- C at O's lattice site in an m-HfO2(010) stack between TiN(001) electrodes, excess O 3.7 nm⁻², site coordinated to 2 Hf and 1 Ti, 2.2 Å from the electrode's surface plane at interface 1, 9.4×10¹³ cm⁻²: LAK (remark: one site in one model) number of electrons transferred from the defect to the electrode (Bader) -0.50, Bader charge on C -1.87 e